First-principles data

crystal  space group  case  theory  result  measured
Cu2Be  Fm-3m  -  r2SCAN  ΔH_f 0.0 eV atom⁻¹  -
ZrCu5  F-43m  -  r2SCAN  ρ_calc 8.56 g/cm³; energy relative to competing phases 0 meV/atom; E_coh per atom 4.32 eV atom⁻¹; DOS at the Fermi level 0.63 per eV per atom  -
Cs4Mn3(AsF6)F9  P4/nmm  -  r2SCAN+U  cell volume per atom 17 Å³/atom  -
TeO3  C2  -  r2SCAN  ρ_calc 5.66 g/cm³; energy relative to competing phases 302 meV/atom; E_coh per atom 3.33 eV atom⁻¹  TeO3 (R-3c): density 5.08 g/cm³ (288 to 298 K)
SrGa2O3Cl2  P-3  -  r2SCANh  computed VBM–CBM gap 4.2 eV  -
CoNiCu  P-3m1  -  PBEsol  rigidity modulus 93 GPa; E-modulus 244 GPa  -
ordered Sn0.8Ge0.2  Imma  (001) facet  r2SCAN  γ_surf 0.7 J m-2  -
Cu2TiO5  Pnnm  -  r2SCAN  ΔH_f -1.5 eV atom⁻¹  -